Simulation summary

Calculations on the etch step *OH + *OH → *O + H2O(g) (H2O forming from OH and a neighbouring OH; once the site has reacted with 2 HCl) on clean α-Al₂O₃(0001) (1.37 nm² surface cell) with rev-vdW-DF2//r2SCAN+rVV10 (remark: not checked against measurements) yield an energy change on desorption of the gaseous product of 1.18 eV.

Calculations on the etch step (*O)SiF3 + HCl(g) → *OH + SiClF3(g) (HCl breaking the last Si-O back bond; once the site has reacted with 2 HF) on OH-covered amorphous SiO₂ (4.1 nm⁻²) (Si site, starting bonds (Å): F 1.56, F 1.57, F 1.57, O 1.60, cell 1.45 nm²) with ωB97M-V//r2SCAN+rVV10 with a CCSD(T) cluster correction (remark: not checked against measurements; a better way to the gas may need less; one patch of a glass that a learned potential made; one site of one small amorphous model; the surface is metastable, as it has a lower form) yield an energy change on desorption of the gaseous product of 0.37 eV.

With rev-vdW-DF2//r2SCAN+rVV10, we obtain for the etch step *Ru + *Br → RuBr(g) (the Ru is an adatom, and takes Br from the terrace) on Ru(0001) whose terrace holds 1.0 Br atoms per nm² (1.01 nm² surface cell) (remark: not checked against measurements; a structure isn't fully relaxed; its electronic state is in doubt; the open-shell product is less sure) an energy change on desorption of the gaseous product of 5.66 eV.

Calculations on the reaction AsH3(g) + Cl* → AsH2* + HCl(g) (exchange with a surface group; the two bonds swap partners) at a surface Ge atom next to Si on Cl/Si(001)-(2×1) surface (2.36 nm² supercell) with HSE06-D3(BJ)//r2SCAN+rVV10 with a ωB97M-V cluster correction (remark: not checked against measurements; includes a rearrangement after desorption) yield an energy required to desorb the gaseous product of -0.16 eV.

With ωB97M-V//r2SCAN+rVV10, we obtain for the reaction N-H* + SiMe3(NEt2) → N-SiMe3* + HNEt2 (first ligand exchange) on β-phase Si₃N₄(0001) with surface group densities of 6.0 nm⁻² (NH₂) and 6.0 nm⁻² (NH) (1.50 nm² surface cell) (remark: not checked against measurements; includes a rearrangement after desorption; the by-product is still bonded) a ΔE_des of the gaseous product of -1.42 eV.

With ωB97M-V//r2SCAN+rVV10, we obtain for the etch step (*Si)2(*SiH)Si(OH) + H2O(g) + H2O(g) → (*Si)(*SiH)Si(OH)2 + *SiH + H2O(g) (H2O breaking the Si-Si back bond, with a second H2O as the proton's relay) on Si(100)-(2×1) slab, one OH plus one H per dimer, every OH on the same row side (1.18 nm² surface cell) (remark: not checked against measurements; a better way to the gas may need less) an energy change on desorption of the gaseous product of 0.57 eV.